Calculated properties

Compound  Symmetry  Method  Result  measured
La6Zn5Ge  Cmmm  r²SCAN  width of the photon-energy range with hyperbolic dispersion 0.00 eV; ⟨ε2^inter⟩ (800–2500 nm) 38  -
Ba2Au6InGe  C2/m  r²SCAN  5p orbital population per In atom (occupied states) 2.7; mean energy of the filled indium 5p states measured from the Fermi level -3.03 eV; 4s orbital population per Ge atom (occupied states) 1.6; mean energy of the filled germanium 4s states measured from the Fermi level -8.92 eV; 4p orbital population per Ge atom (occupied states) 3.3; mean energy of the filled germanium 4p states measured from the Fermi level -3.63 eV  -
Mn(BH4)2  I41/acd  r²SCAN  first-order pressure coefficient of the electronic gap -93.1 meV/GPa; computed hydrostatic deformation potential of the gap (dE_g/dlnV) 2.67 eV; computed volume deformation potential of the minimum direct band gap 2.67 eV; volume scaling exponent of the magnetic moment 0.07; B 28.7 GPa  -
C12H38CuO14S8  P-1  r2SCAN+rVV10  3d orbital population per Cu atom (occupied states) 9.2; DOS-weighted average of E − E_VBM over occupied Cu 3d states -2.10 eV; 1s orbital population per H atom (occupied states) 0.6; DOS-weighted average of E − E_VBM over occupied H 1s states -6.13 eV; 2p orbital population per C atom (occupied states) 3.4; DOS-weighted average of E − E_VBM over occupied C 2p states -5.83 eV  -
MnGa2TeS3  P1  r²SCAN  mean atomic volume 24.4 Å³ per atom  -
CeAgP4O12  P21/c  r2SCAN+U  bulk modulus K 51 GPa  -
NiPSe  P213  r²SCAN  density of states at the Fermi level 0.54 per eV per atom  -
Ca2GeP2  P21/c  r²SCAN  elastic tensor component C46 -7.1 GPa  -
GdCl3  Cmcm  r2SCAN with spin–orbit coupling  spin magnetisation 0.85 T  GdCl3 (P63/m): saturation magnetisation 0.845 T (extrapolated to 0 K)
BaMgGeS4  Fdd2  r2SCAN+rVV10  E_hull 10 meV atom⁻¹; cohesive energy per atom 4.36 eV/atom; density 3.32 g cm⁻³  -
Hf2Ni2InBi  I-42d  r2SCAN shifted to the HSE06 gap  static index of refraction (electronic only) 4.63; high-frequency dielectric constant 21.4; refractive index at 589 nm 4.60; long-wavelength birefringence 0.024; birefringence Δn at 589 nm 0.182; direct absorption onset at α = 1 μm⁻¹ 0.82 eV  -
Sc2MoC2  C2/c  r²SCAN  density of states at the Fermi level 0.48 per eV per atom  -
NaTlCd2O4  I4/mmm  r²SCAN  main component Vzz of the EFG tensor at Cd -2.97 ×10²¹ V/m²; quadrupole asymmetry parameter for cadmium 0.00  -
SrZrO3  C2/m  r²SCAN  E_hull 109 meV atom⁻¹; cohesive energy per atom 6.69 eV/atom; density 4.91 g cm⁻³  SrZrO3 (perovskite, Pnma): density 5.458 g/cm³ (from unit-cell volume)
C15H16F3NO4  P-1  r2SCAN+rVV10  E_hull 239 meV atom⁻¹; cohesive energy per atom 4.85 eV/atom; density 1.54 g cm⁻³  -
AsOF  P21  r2SCAN with spin–orbit coupling  energy separation of the spin-split valence bands 7 meV; conduction-band spin splitting Δc 40 meV; SOC-induced spin-splitting parameter α (conduction band) 0.16 eV Å  -
Rb2PbMgCl6  Fm-3m  r2SCAN shifted to the HSE06 gap with spin–orbit coupling  static index of refraction (electronic only) 1.77; high-frequency dielectric constant 3.15; refractive index at 589 nm 1.82; Abbe coefficient 25; direct absorption onset at α = 1 μm⁻¹ 4.62 eV; computed energy difference ΔE (absorption onset minus band gap) 0.43 eV  -
ZrRuPtIn  F-43m  r²SCAN  5s orbital population per In atom (occupied states) 1.1; mean energy of the filled indium 5s states measured from the Fermi level -7.03 eV; 5p orbital population per In atom (occupied states) 2.3; mean energy of the filled indium 5p states measured from the Fermi level -3.85 eV  -
ThPoSe  Pnma  r2SCAN+rVV10  mean atomic volume 29.2 Å³ per atom  -
BaIn2GaGe  Imm2  r²SCAN  average Bader volume of Ba 28.6 Å3; average Bader volume of In 27.2 Å3; average Bader volume of Ga 24.0 Å3; average Bader volume of Ge 27.3 Å3  -
Ca3Cu4Sn4  C2/m  r²SCAN  imaginary part of the interband dielectric function at 3 eV 9.4; imaginary part of the interband dielectric function at 5 eV 6.1  -
Nb3W  Fm-3m  r²SCAN  formation energy per atom -0.02 eV/atom  -
Y2ZrRu  Imm2  r²SCAN  average net Bader charge per Y atom 1.23 e; average net Bader charge per Zr atom 0.04 e; average net Bader charge per Ru atom -2.50 e  -
C8HCsN4O2  P-1  r2SCAN+rVV10 shifted to the HSE06 gap  static index of refraction (electronic only) 1.90; high-frequency dielectric constant 3.61; refractive index at 589 nm 2.15; long-wavelength birefringence 0.697; birefringence Δn at 589 nm 1.194; direct absorption onset at α = 1 μm⁻¹ 2.46 eV  -
CsBaMoF6  Imma  HSE  computed min. direct gap 3.66 eV  -
PtCrRhO6  P-31c  r²SCAN  computed band-gap energy 0.00 eV  -
Cs4PuCl7  C2/m  r2SCAN+rVV10 shifted to the HSE06 gap  n(589 nm) at 20° from c 1.57; refractive index along the b axis at 589 nm 1.58; refractive index at 589 nm in a direction 34° from the a axis 1.58  -
In2CrZr2S6  C2/m  r2SCAN shifted to the HSE06 gap  refractive index na at 589 nm 2.74; refractive index along the b axis at 589 nm 2.98; refractive index at 589 nm normal to the ab plane 3.42  -
Cs7Ca4(N3)15  P-1  r²SCAN  5p orbital population per Cs atom (occupied states) 6.0; DOS-weighted average of E − E_VBM over occupied Cs 5p states -7.13 eV; 2p orbital population per N atom (occupied states) 3.3; DOS-weighted average of E − E_VBM over occupied N 2p states -4.15 eV  -
Ti6SnSb  Pm-3  r²SCAN  elastic tensor component C11 214 GPa; elastic tensor component C12 63.2 GPa; elastic tensor component C44 52.8 GPa  -
K2VTe3  P-1  r2SCAN+rVV10  DOS effective mass md* of the conduction band 6.4 m0; electron effective density of states (Nc) at 300 K 4.1e+20 cm⁻³; ΔE to next CB (same spin) 0.06 eV; hole effective mass mh* 5.7 m0; hole DOS mass mdh 6.4 m0; effective DOS Nv (T = 300 K) 4e+20 cm⁻³  -
Ba3Ir4Ge16  I4/mmm  r²SCAN  average Bader volume of Ba 25.5 Å3; average Bader volume of Ir 22.7 Å3; average Bader volume of Ge 19.6 Å3  -